* tetragonal AgCd<sub>2</sub>CCl (space group P4/mmm, No. 123): LAK (remark: doubtful) electron effective mass m* 0.24 mₑ
* tetragonal FePt<sub>2</sub>Ni (space group P4/mmm, No. 123), uniaxial [001] strain of -2%: GGA-PBEsol cell parameter a 3.838 Å, lattice constant c 3.557 Å, density 16.00 g cm⁻³, mean nearest-neighbour distance 2.616 Å, shortest Ni–neighbor distance in the first coordination shell 2.616 Å, maximum distance from Ni to its first-shell neighbors 2.714 Å; vs experiment: unstrained FePt2Ni (ferronickelplatinum, P4/mmm): a = 3.871, c = 3.635 Å, density = 15.39 g/cm³